La7MoO32PdTa7 [P1]
functional: r2SCAN meta-GGA
bulk modulus B0: 135 GPa

AsF6K [R-3m]
functional: r2SCAN meta-GGA
bulk modulus B0: 22 GPa

Ba12Ru3O17 (barium ruthenium oxide) [Immm]
functional: r2SCAN meta-GGA
bulk modulus B0: 94 GPa

Sc3Hf11C13 (scandium hafnium carbide) [R-3m]
functional: r2SCAN meta-GGA
bulk modulus B0: 208 GPa

TaVO4 (tantalum vanadium oxide) [P-42_1m]
functional: r2SCAN+rVV10
bulk modulus B0: 238 GPa

TiAlSi (titanium aluminum silicide) [Cmcm]
functional: r2SCAN meta-GGA
bulk modulus B0: 128 GPa

Zn3InAl5Se12 (zinc indium aluminum selenide) [C2]
functional: r2SCAN+rVV10
bulk modulus B0: 45 GPa

Cs2Ir5O10 (cesium iridium oxide) [P-1]
functional: r2SCAN meta-GGA
bulk modulus B0: 71 GPa

AgGaTeSe [I212121]
functional: r2SCAN+rVV10
bulk modulus B0: 52 GPa

ThH2S [Pmmn]
functional: r2SCAN meta-GGA
bulk modulus B0: 77 GPa

Ni-Be compound NiBe [Pm-3m], spin polarization neglected
functional: r2SCAN meta-GGA
bulk modulus B0: 199 GPa

Au7F48HgSb7Tc [P-1]
functional: r2SCAN+rVV10
bulk modulus B0: 22 GPa

AgNpO4 (silver neptunium oxide) [R-3m]
functional: r2SCAN meta-GGA
bulk modulus B0: 111 GPa

B2SSe [R3m]
functional: r2SCAN+rVV10
bulk modulus B0: 55 GPa

CSiThW2 [Cmcm]
functional: r2SCAN meta-GGA
bulk modulus B0: 210 GPa

Ti4WGe5Sb5 [P4/n]
functional: r2SCAN meta-GGA
bulk modulus B0: 116 GPa

F2ORu [Cmmm]
functional: r2SCAN meta-GGA
bulk modulus B0: 65 GPa

Sr2Bi2O7 (strontium bismuth oxide) [Imma]
functional: r2SCAN+rVV10
bulk modulus B0: 121 GPa

Ac-Pd-In compound AcPdIn [P-62m]
functional: DFT (PBEsol)
bulk modulus B0: 76 GPa

AsCo4Ge3 [P-1]
functional: r2SCAN meta-GGA
bulk modulus B0: 160 GPa

BaSrC4 [C2]
functional: r2SCAN meta-GGA
bulk modulus B0: 44 GPa

B4AsP3 [I-42m]
functional: r2SCAN meta-GGA
bulk modulus B0: 162 GPa

Ta-Nb-Ni-Pt compound Ta2Nb2Ni2Pt3 [Cmmm]
functional: r2SCAN meta-GGA
bulk modulus B0: 250 GPa

PbO2 [P-3m1]
functional: r2SCAN+rVV10
bulk modulus B0: 63 GPa
experiment: PbO2 (rutile type, P42/mnm): bulk modulus 175 GPa